Computed values

| formula | space group | case | functional | remark | result |
|---|---|---|---|---|---|
| Au₃RbSe₂ | P-3m1, #164 | +1.2% equibiaxial strain in (0001) | revPBE | - | directionally averaged hole effective mass (harmonic mean) 0.624 m_e; strain-induced change in total energy 0.575 meV atom⁻¹; average in-plane normal stress (+ tensile, − compressive) 0.251 GPa |
| O₆Si₂Sn | C2/c, #15 | - | DFT-PBE | doubtful | directionally averaged hole effective mass (harmonic mean) 3.533 m_e |
| SiO2 | C2/c | - | DFT-PBEsol | doubtful | directionally averaged hole effective mass (harmonic mean) 2.545 m_e |
| In4P3As | I-42m | - | DFT-PBEsol | - | directionally averaged hole effective mass (harmonic mean) 0.069 m_e; G_VRH 30.81 GPa; Young's modulus (Voigt–Reuss–Hill average) 79.59 GPa; elastic constant C11 90.19 GPa; elastic constant C12 50.29 GPa |
| Al₃La₂O₉Y | Cmmm, #65 | - | DFT-PBE | - | directionally averaged hole effective mass (harmonic mean) 0.864 m_e |
| KLaMg₂O₄ | P4/mmm, #123 | +3% equibiaxial strain in (001) | DFT-PBEsol | doubtful | directionally averaged hole effective mass (harmonic mean) 1.558 m_e; strain-induced change in total energy 23.52 meV atom⁻¹ |
| ordered W₀.₅Mo₀.₅S₁.₅Se₀.₅ | Cm, #8 | +3% equibiaxial strain in (100) | DFT (LDA) | doubtful: the gap is so narrow that the bands may be inverted | directionally averaged hole effective mass (harmonic mean) 0.614 m_e |
| ordered Ge₀.₅Si₂.₅N₄ | Pm, #6 | - | GFN1-xTB (tight binding) | - | directionally averaged hole effective mass (harmonic mean) 1.837 m_e |